DFT results

Ge-doped SrHfO₃ perovskite (1 Ge replacing Hf per 8 f.u.), P1̄, relaxed at zero stress, pseudocubic axes a ≤ b ≤ c, monodomain, mechanically clamped response at 0 K / GGA-PBEsol (remark: not checked against measurements; functionals give different space groups) / large-signal εr (E ∥ b, ±1 MV/cm): 33.5 / ΔPb from 0 to 1 MV/cm (E ∥ b): 2.88 μC/cm² / Wst (1 MV/cm, E ∥ b): 1.44 J/cm³
TiO₂ (anatase, 16 f.u.) with Er on 1 of the Ti sites and F on 1 of the O sites, lowest-energy arrangement found, stress-free, space group Pmm2, ideal anatase cell axes with a ≤ b, single domain at 0 K and fixed strain / LDA (remark: the same calculation in r2SCAN+rVV10 missed its lab check; functionals disagree on whether it's polar; the cell is polar, so this may be a frozen ferroelectric's response) / large-signal εr (E ∥ b, ±1 MV/cm): 74.7 / ΔPb from 0 to 1 MV/cm (E ∥ b): 6.53 μC/cm² / Wst (1 MV/cm, E ∥ b): 2.71 J/cm³
CaO:Sr (rock salt, 4 Sr_Ca in 16 f.u.), one quasi-random cell, stress-free, space group Fmm2, pseudocubic axes a ≤ b ≤ c, single domain at 0 K and fixed strain / GGA-PBEsol (remark: not checked against measurements) / dielectric constant along c between fields of ±1 MV/cm: 19.0 / induced dipole moment per unit volume along c in a 1 MV/cm field: 1.59 μC/cm² / stored energy density U under an electric field of 1 MV/cm along c: 0.80 J/cm³
rutile-type TiO₂ with 1 In and 1 P substituted on the Ti sublattice per 16-formula-unit cell, lowest-energy configuration found, relaxed at zero stress, space group Cm, ideal rutile axes a ≤ b, single domain, clamped, 0 K / LDA (remark: the same calculation in r2SCAN+rVV10 missed its lab check; the cell is polar, so this may be a frozen ferroelectric's response; undoped rutile TiO2 comes out much too soft) / dielectric constant along c between fields of ±1 MV/cm: 135 / change in c-axis polarization on applying 1 MV/cm along c with the stiffer polarity: 11.29 μC/cm² / stored energy per unit volume at 1 MV/cm applied along c in the stiffer sense: 5.48 J/cm³ / polarization change ΔP from 0 to 1 MV/cm along the softer of the ±c directions: 12.48 μC/cm² / Wst at 1 MV/cm (field along the softer of ±c): 6.25 J/cm³